Calculated properties

B2 Ga1 Mn5 (I4/mcm) / DFT (r2SCAN) / mass per unit volume 7.01 g/cm^3 / energy above the lowest-energy combination of other phases 89 meV per atom / atomization energy per atom 4.14 eV/atom / DOS at the Fermi level 0.36 per eV per atom
As1 Fe2 O8 V1 (Amm2) / r²SCAN+U / mass per unit volume 4.28 g/cm^3 / energy above the lowest-energy combination of other phases 6 meV per atom
O18 Ra9 Sn4 (P4/m) / DFT (r2SCAN) / mass per unit volume 8.56 g/cm^3 / atomization energy per atom 4.91 eV/atom
Nd2Pt2O7 (Fd-3m) / DFT (r2SCAN) / mass per unit volume 9.27 g/cm^3 / energy above the lowest-energy combination of other phases -76 meV per atom
Al1 Cs2 F6 In1 (Fm-3m) / r²SCAN+rVV10 / mass per unit volume 4.85 g/cm^3 / energy above the lowest-energy combination of other phases 35 meV per atom / atomization energy per atom 4.53 eV/atom
Nb3 O6 Y1 (R-3c) / DFT (r2SCAN) / mass per unit volume 6.03 g/cm^3 / atomization energy per atom 7.02 eV/atom
Hf2 Mg1 O6 Sr1 (P4<sub>2</sub>/nmc) / DFT (r2SCAN) / mass per unit volume 7.54 g/cm^3 / atomization energy per atom 6.83 eV/atom
Gd3 H8 Lu4 O8 Sc1 (P-4) / DFT (r2SCAN) / mass per unit volume 7.99 g/cm^3 / energy above the lowest-energy combination of other phases 22 meV per atom / atomization energy per atom 5.54 eV/atom